DFT results

Compound & Space group & Functional & Mean distance from Ta to its 6 nearest neighbours [Å] & Mean distance from Nb to its 6 nearest neighbours [Å] \\
\hline
TaNbO$_5$ & #12 & DFT (PBEsol) & 1.985 & 1.992 \\
CoTaNbO6 & Cm & DFT (PBEsol) & 2.013 & 2.023 \\